We ran r2SCAN+rVV10 on the reaction Ga(C2H5)2* → GaH(C2H5)* + C2H4(g) (β-hydride elimination; the group's β H atom goes to the Ga atom that bore the alkyl) at the two atoms of one dimer (Ge-Ga(C2H5)2 and Ge-H) on otherwise H-passivated Ge(001)-2×1 surface (surface cell area 2.56 nm²) and found that its d(H-Ga) of the new bond, product is 1.56 angstrom.